r²SCAN+rVV10 with HSE06 band edges predicts that I4/mmm Pt2Si(101) on P-3m1 CaMg2Sb2(0001) (remark: this method failed a lab check: a barrier's change between two metals on one substrate) has an n-type barrier height of 0.915 eV and a p-type barrier height of 0.260 eV.

r²SCAN with HSE06 band edges gives TiN in contact with InAs(110) (remark: this method failed a lab check: a barrier's change between two contacts on one III–V crystal; this method failed a lab check: a barrier's change between two nitrides or other such compounds on Si or Ge) an n-type barrier height of -0.395 eV and a p-type barrier height of 0.645 eV.

r²SCAN with HSE06 band edges gives Lu on CdS(000-1) (remark: this method failed a lab check: a barrier's change between two contacts on one III–V crystal; this method failed a lab check: a barrier's change between two nitrides or other such compounds on Si or Ge) an n-type barrier height of -0.817 eV and a p-type barrier height of 2.98 eV.

r²SCAN+rVV10 with HSE06 band edges predicts that a MoC(10-11)/Mg2Ge(111) stack (remark: this method failed a lab check: a barrier's change between two metals on one substrate) has an n-type barrier height of 0.0667 eV and a p-type barrier height of 0.354 eV.

r²SCAN+rVV10 with HSE06 band edges gives a Ni3Sn4(001)/CrN(100) stack (remark: this method failed a lab check: a barrier's change between two metals on one substrate) an n-type barrier height of 0.313 eV and a p-type barrier height of 1.31 eV.

r²SCAN with HSE06 band edges gives PtGe in contact with BAs(110) (remark: this method failed a lab check: a barrier's change between two contacts on one III–V crystal; this method failed a lab check: a barrier's change between two nitrides or other such compounds on Si or Ge) an n-type barrier height of 1.50 eV and a p-type barrier height of 0.261 eV.

r²SCAN+rVV10 with HSE06 band edges predicts that monolayer PtSe2 on MoSi2(110) (remark: this method failed a lab check: a barrier's change between two contacts, against spectra) has an n-type barrier height of 0.834 eV and a p-type barrier height of 0.908 eV.

r²SCAN+rVV10 with HSE06 band edges predicts that an AuSn(0001)/t-ZrO2(100) stack, lattice match 4 (remark: this method failed a lab check: a barrier's change between two metals on one substrate) has an n-type barrier height of 1.96 eV and a p-type barrier height of 3.73 eV.

r²SCAN+rVV10 with HSE06 band edges predicts that a NiSi2(110)/InSb(110) stack (remark: this method failed a lab check: a barrier's change between two metals on one substrate) has an n-type barrier height of -0.311 eV and a p-type barrier height of 0.400 eV.

r²SCAN with HSE06 band edges predicts that Sc in contact with AlGaAs2(110) (remark: this method failed a lab check: a barrier's change between two contacts on one III–V crystal; this method failed a lab check: a barrier's change between two nitrides or other such compounds on Si or Ge) has an n-type barrier height of 0.602 eV and a p-type barrier height of 1.14 eV.

r²SCAN+rVV10 with HSE06 band edges gives a MoP(10-10)/ZrMo2O8(001) stack (remark: this method failed a lab check: a barrier's change between two metals on one substrate) an n-type barrier height of 0.590 eV and a p-type barrier height of 3.74 eV.

r²SCAN+rVV10 with HSE06 band edges predicts that a TiC(100)/InGaSb2(112) [zincblende (110)] stack (remark: this method failed a lab check: a barrier's change between two metals on one substrate) has an n-type barrier height of -0.212 eV and a p-type barrier height of 0.325 eV.

r²SCAN+rVV10 with HSE06 band edges gives a NbTe4(111)/hexagonal MoS2(0001) stack (remark: this method failed a lab check: a barrier's change between two metals on one substrate) an n-type barrier height of 0.484 eV and a p-type barrier height of 0.963 eV.

r²SCAN+rVV10 with HSE06 band edges gives a cubic NbN(100)/YScO3(001) stack (remark: this method failed a lab check: a barrier's change between two metals on one substrate) an n-type barrier height of 2.22 eV and a p-type barrier height of 4.09 eV.

r²SCAN+rVV10 with HSE06 band edges gives a ZrN(100)/cubic LaAlO3(100) stack, lattice match 2 (remark: this method failed a lab check: a barrier's change between two metals on one substrate) an n-type barrier height of 0.292 eV and a p-type barrier height of 4.58 eV.

r²SCAN+rVV10 with HSE06 band edges predicts that a Cu(110)/cubic HfO2(110) stack (remark: this method failed a lab check: a barrier's change between two metals on one substrate) has an n-type barrier height of 1.71 eV and a p-type barrier height of 3.72 eV.

r²SCAN+rVV10 with HSE06 band edges gives Pm-3m HoRh(110) on Fm-3m RbCl(100), fit 2 (remark: this method failed a lab check: a barrier's change between two metals on one substrate; 4f levels left out) an n-type barrier height of 1.02 eV and a p-type barrier height of 5.27 eV.

r²SCAN+rVV10 with HSE06 band edges predicts that monolayer PdSe2 in contact with ZrN(100) (remark: the sheet didn't stay whole; this method failed a lab check: a barrier's change between two contacts, against spectra) has an n-type barrier height of 1.01 eV and a p-type barrier height of 1.24 eV.

r²SCAN+rVV10 with HSE06 band edges predicts that an Au(111)/TeO3(01-12) stack, lattice match 4 (remark: this method failed a lab check: a barrier's change between two metals on one substrate) has an n-type barrier height of 0.889 eV and a p-type barrier height of 2.26 eV.

r²SCAN+rVV10 with HSE06 band edges gives a hexagonal La(0001)/ZnSnF6(01-12) stack (remark: this method failed a lab check: a barrier's change between two metals on one substrate) an n-type barrier height of 0.164 eV and a p-type barrier height of 6.16 eV.

r²SCAN+rVV10 with HSE06 band edges gives the interface between Rh(111) and rock salt-structured LiF(110) an n-type barrier height of 6.27 eV.

r²SCAN+rVV10 with HSE06 band edges predicts that a Cr(111)/Cs2PbCl6(111) stack (remark: this method failed a lab check: a barrier's change between two metals on one substrate) has an n-type barrier height of -0.488 eV and a p-type barrier height of 2.91 eV.

r²SCAN+rVV10 with HSE06 band edges gives an Al(111)/rhombohedral MoS2(0001) stack (remark: this method failed a lab check: a barrier's change between two metals on one substrate) an n-type barrier height of 0.439 eV and a p-type barrier height of 0.972 eV. Experiment gives Al on MoS2 a Schottky barrier for electrons of 7 meV (approximate, three layers thick, transistor contact).

r²SCAN+rVV10 with HSE06 band edges gives monolayer GaSe in contact with Sn(100) (remark: this method failed a lab check: a barrier's change between two contacts, against spectra) an n-type barrier height of 0.886 eV and a p-type barrier height of 2.10 eV.